Computed values

| Formula | System | Theory | V‡ per cation site [Å³] | Computed energy band gap (at the transition state) [eV] |
|---|---|---|---|---|
| polar orthorhombic ZrO2 (space group Pca2_1) with 6.25% of the cations replaced by Ca and 6.25% by W | stress-free, one quasi-random Zr28Ca2W2O64 cell, uniform polarization reversal through the tetragonal structure | r2SCAN+rVV10 | 34.26 | 3.18 |
| polar o-HfO2 with 6.25% of the cations replaced by In and 1.56% of the O sites left vacant as compensation | (001) film at -2% biaxial strain, one quasi-random Hf30In2O63 cell, uniform polarization reversal with oxygen crossing the cation planes, through Pbcm | r2SCAN+rVV10 | 32.30 | 3.81 |